## (101) surface of α-cristobalite SiO₂ with 4.9 Q³ silanols/nm², band of the O-H stretch of OH bonded to Zn (one mode per cell) at the reacting site before the step Zn-O-H* + Hf(NMe2)4 → Zn-O-Hf(NMe2)3* + HNMe2 (earlier: ZnMe2 binds at O-H and loses Me as CH4, then H2O replaces the grafted group's Me with OH, releasing CH4), supercell cross-section 1.6 nm²
PBEsol results
remark: not checked against measurements; rough, from few k-points
infrared intensity (per cell, summed over both in-plane directions): 51 km/mol

## clean Si(001)-2×1, band of the Ge-H stretch of GeH bonded to three Si (one mode per cell) at the reacting site after the step SiH2Cl2(g) → SiHCl2* + H* (at neighbouring atoms of two dimers in one row (bare Ge and bare Ge)), 2.4 nm² cell
r2SCAN+rVV10 results
remark: not checked against measurements; the product may have lower forms
infrared intensity (per cell, field normal to the surface): 15 km/mol

## OH-terminated amorphous InGaZnO₄ (6.9 OH nm⁻²), band of the Ga-O stretch of OH bonded to Ga (the lower in wavenumber of 2 such; one mode per cell) at the reacting site after the step O-ZrCl3* + H2O → O-ZrCl2(OH)* + HCl (earlier: ZrCl4 binds at O-H and loses Cl as HCl), supercell cross-section 1.2 nm²
PBEsol results
remark: not checked against measurements; one small patch, and a learned potential made the glass; other bonds also changed, which the equation doesn't show; the product may have lower forms; rough, from few k-points
infrared intensity (per cell, summed over both in-plane directions): 100 km/mol

## NH₂/NH-terminated amorphous Si₃N₄ (4.3 NH₂/nm², 4.3 NH/nm²), band of the rock of NH2 bonded to Si (mixed with the Si-N stretch of NH2 bonded to Si; the lower in wavenumber of 2 such; 3 modes per cell) at the reacting site before the step N-H* + SiMe3(NMe2) → N-SiMe3* + HNMe2, supercell cross-section 1.2 nm²
r2SCAN+rVV10 results
remark: not checked against measurements; one small patch, and a learned potential made the glass
infrared intensity (per cell, field normal to the surface): 34 km/mol

## uncovered (110) face of molybdenum, band of the C-H stretch of CH bonded to two C and N (2 modes per cell) at the reacting site after the step SiH3(NiPr2) → SiH3* + NiPr2*, supercell cross-section 1.1 nm²
PBEsol results
remark: not checked against measurements; the product may have lower forms
infrared intensity (per cell, field normal to the surface): 67 km/mol

## clean alpha-Al₂O₃ (0001), band of the umbrella of CH3 bonded to Si (3 modes per cell) at the reacting site after the step SiMe3Cl → SiMe3* + Cl*, supercell cross-section 1.4 nm²
PBEsol results
remark: not checked against measurements; other bonds also changed, which the equation doesn't show; the product may have lower forms; rough, from few k-points
infrared intensity (per cell, summed over both in-plane directions): 73 km/mol